{"formula": "Cd₃ZnSe₄ (11-20)", "sg": "P3m1", "case": "10.5 Å thin film", "xc": "PET-MAD-S 1.6 (machine-learned potential)", "surface energy [J/m²]": 0.30}
{"formula": "Hf₂TiCN₂ (11-20)", "sg": "P3m1", "case": "6.3 Å thin film", "xc": "DFT-PBEsol", "surface energy [J/m²]": 3.33}
{"formula": "LaIrSi-type BaPtAs (0 0 1)", "case": "13.6 Å thin film", "xc": "PET-OMat-S (machine-learned potential)", "surface energy [J/m²]": 0.57}
{"formula": "TaNb (0 1 0)", "sg": "Cmme", "case": "9.4 Å thin film", "xc": "optB88-vdW", "remark": "doubtful: it includes the strain energy of another functional's geometry", "surface energy [J/m²]": 2.34}
{"formula": "pyrite-type PtBi2", "sg": "Pa-3", "case": "(001) surface, 13.4 Å film", "xc": "SevenNet-0 (machine-learned potential)", "surface energy [J/m²]": 0.27}
{"formula": "zinc-blende FeN", "sg": "F-43m", "case": "(110) surface, 5.9 Å film", "xc": "RPBE", "remark": "doubtful: it includes the strain energy of another functional's geometry", "surface energy [J/m²]": 1.21}
{"formula": "ZnTe", "sg": "F-43m", "case": "(110) surface, 10.9 Å film", "xc": "DFT-PBE", "surface energy [J/m²]": 0.25, "lab value": "surface energy = 0.56 J/m² ((110) face, fracture energy, fracture experiments)"}
{"formula": "CaAl2Si2", "sg": "P-3m1", "case": "(11-20) surface, 8.3 Å film", "xc": "DFT-PBE", "surface energy [J/m²]": 0.86}